{"compound": "Zr2Al", "space_group": "#139", "method": "GGA-PBEsol", "net spin moment [Bohr magnetons per atom]": 0.0}
{"compound": "RhAs2", "space_group": "Pa-3", "method": "GGA-PBE", "atomic volume [Å3/atom]": 18}
{"compound": "LaCr2B6", "space_group": "#71", "method": "GGA-PBE", "volumetric mass density [g/cm3]": 5.92, "energy relative to the most stable decomposition products [meV/atom]": 21, "E_coh [eV/atom]": 6.08, "Fermi-level density of states [per eV per atom]": 0.49}
{"compound": "La2CdTe4", "space_group": "#122", "method": "r2SCAN+rVV10", "atomic volume [Å3/atom]": 32}